Ba2Ti6O11N2 (space group Cm)
functional: r2SCAN shifted to the HSE06 gap
refractive index n (λ → ∞): 2.32
optical dielectric constant: 5.39
refractive index at a wavelength of 589 nm: 2.44
static electronic birefringence: 0.127
birefringence at a wavelength of 589 nm: 0.178
Abbe number: 15

Ag5MgSbO6 (space group P-31c)
functional: r2SCAN shifted to the HSE06 gap
refractive index n (λ → ∞): 2.46
optical dielectric constant: 6.03
refractive index at a wavelength of 589 nm: 2.79
static electronic birefringence: 0.011
birefringence at a wavelength of 589 nm: 0.004
direct absorption edge (α = 1 μm⁻¹): 2.18 eV

CsVIO6 (space group P312)
functional: r2SCAN shifted to the HSE06 gap
refractive index n (λ → ∞): 1.89
optical dielectric constant: 3.57
refractive index at a wavelength of 589 nm: 1.96
static electronic birefringence: 0.197
birefringence at a wavelength of 589 nm: 0.262
Abbe number: 14

Ba2La2Se5 (space group Cmce)
functional: r2SCAN+rVV10 shifted to the HSE06 gap
refractive index n (λ → ∞): 2.55
optical dielectric constant: 6.48
refractive index at a wavelength of 589 nm: 2.78
static electronic birefringence: 0.040
birefringence at a wavelength of 589 nm: 0.111
direct absorption edge (α = 1 μm⁻¹): 2.22 eV